Calculated properties

Calculations on ordered Hf₀.₂Zr₀.₈Co in P4/mmm with r2SCAN yield a formation energy per atom of -0.34 eV/atom.
Calculations on Nb3GeC in Cmcm with r2SCAN yield a formation energy per atom of -0.64 eV/atom.
With r2SCAN+U, we obtain for SrZnFe(PO4)2 in P-1 a formation energy per atom of -2.55 eV/atom.
With r2SCAN, we obtain for LaCoSi₂ in Cmcm a formation energy per atom of -0.68 eV/atom.
With r2SCAN, we obtain for Y3Pt2Al9 in Immm a formation energy per atom of -0.77 eV/atom.
Calculations on ScTeCl in Pmmn with r2SCAN+rVV10 yield a formation energy per atom of -1.87 eV/atom.
With r2SCAN, we obtain for Sr₂Eu(PO₄)₂ in R3̄m a formation energy per atom of -3.13 eV/atom.
Calculations on Cs₂OSeCl₄ in Cmcm with r2SCAN+rVV10 yield a formation energy per atom of -1.52 eV/atom.
Calculations on RbCaVF₆ in Imma with r2SCAN+U yield a formation energy per atom of -3.53 eV/atom.
With r2SCAN+rVV10, we obtain for Cs₃PbGe₂Br₉ in P3̄m1 a formation energy per atom of -1.30 eV/atom.
Calculations on C₁₂H₁₃NO₃S in P2₁ with r2SCAN+rVV10 yield a formation energy per atom of -0.24 eV/atom.
Calculations on Sc₂CuAu in Fm3̄m with r2SCAN yield a formation energy per atom of -0.57 eV/atom.
With r2SCAN, we obtain for GdYRu2Si4 in Pm a formation energy per atom of -0.89 eV/atom.
Calculations on Sr₂ScO₃F in P4/nmm with r2SCAN yield a formation energy per atom of -3.56 eV/atom.
Calculations on FeHf₅Te₃ in Pnma with r2SCAN yield a formation energy per atom of -0.59 eV/atom.
Calculations on NiPtGe₂ in P2₁/m with r2SCAN yield a formation energy per atom of -0.38 eV/atom.
With r2SCAN, we obtain for Na₂CuIrF₇ in Imma a formation energy per atom of -2.19 eV/atom.
Calculations on YMnCl6 in C2 with r2SCAN+U+rVV10 yield a formation energy per atom of -1.90 eV/atom.
With r2SCAN, we obtain for Zr₂IrGe₂ in C2/m a formation energy per atom of -0.89 eV/atom.
With r2SCAN+U, we obtain for CdCoTeO₆ in P3̄1c a formation energy per atom of -1.18 eV/atom.
With r2SCAN, we obtain for KRh₂O₄ in Pm a formation energy per atom of -1.16 eV/atom.
Calculations on CsKCoI₄ in P2₁/m with r2SCAN+U+rVV10 yield a formation energy per atom of -1.14 eV/atom.
Calculations on TiAu₂Zn₃ in C2/m with r2SCAN yield a formation energy per atom of -0.26 eV/atom.
With r2SCAN, we obtain for Sc₃NbCo₈ in R3m a formation energy per atom of -0.20 eV/atom.
With r2SCAN, we obtain for Y₃In₅ in Cmcm a formation energy per atom of -0.62 eV/atom.
With r2SCAN+U, we obtain for Rb₂KPuO₅ in Immm a formation energy per atom of -2.21 eV/atom.
Calculations on Sc2ZrPt9 in P4/mmm with r2SCAN yield a formation energy per atom of -1.13 eV/atom.
Calculations on Zr6OsCl15 in Im-3m with r2SCAN+rVV10 yield a formation energy per atom of -1.99 eV/atom.
With r2SCAN, we obtain for Y2ZrInO in P4/mmm a formation energy per atom of -1.44 eV/atom.
With r2SCAN, we obtain for Ca4ZrTi3Ge4O20 in P-1 a formation energy per atom of -2.89 eV/atom.
Calculations on Ca₂AuSb in Amm2 with r2SCAN+rVV10 yield a formation energy per atom of -0.98 eV/atom.
With r2SCAN, we obtain for Yb₂(C₂O₄)(HPO₃)₂·4H₂O in P1̄ a formation energy per atom of -1.71 eV/atom.